Simulation summary

The reaction Ru(cymene)(chd·H)* + H2 → Ru(chd·H)(H2)* + cymene (with the co-reactant's H-H bond parted) on hydroxylated monoclinic ZrO2(-111), with 4.5 bridging OH per nm², carrying the product of O-H* + Ru(cymene)(chd) → O-Ru(cymene)(chd·H)* (slab cell with a surface area of 1.33 nm²) was studied in r2SCAN+rVV10 (remark: the saddle covers only part of the step), where its dTS(Ru–H) of the bond formed in the reaction equals 2.28 Å, its smallest of the 6 scissile ruthenium–carbon bond distances at the transition state equals 2.18 Å, its longest ruthenium–carbon distance in the transition state among the 6 such bonds broken in the reaction equals 3.50 Å and its lower bound on the imaginary frequency of the transition state equals 133 cm⁻¹.